{"formula": "SiHCl2/Mo(110)", "xc": "rev-vdW-DF2", "remark": "some starts fell apart, so it may be short-lived", "shortest interfacial Si–Mo bond, adsorbate Si to surface Mo [Å]": 2.45, "shortest interfacial H–Mo bond, adsorbate H to surface Mo [Å]": 1.86, "shortest interfacial Cl–Mo bond, adsorbate Cl to surface Mo [Å]": 2.56, "longest chlorine-silicon bond length in the adsorbate [Å]": 2.26, "r(Si–H) within the adsorbate [Å]": 1.68}